Simulation summary

Calculations on the reaction Si-O + NH3 → Si-NH2 + H-O of one molecule with one Si-O bond in Al2SiO5 (amorphous) (at a single typical bond 1.61 Å long, where the attacked silicon has 4 Si–O bonds and the leaving oxygen has 1 O–Si and 1 O–Al bonds 150° apart) with transition-state theory on r²SCAN+rVV10 (remark: not checked against measurements; a learned potential made the glass; other bonds change too; may be several orders of magnitude too high; the search is unsure in glasses with a metal; the highest of 2 saddles; the attacked bond doesn't fully break; a higher saddle may lie on the way; no tunnelling or back reaction) yield a common logarithm of the rate per bond in s⁻¹ at sorption equilibrium with 1 bar of gas at 25 °C of -38.8.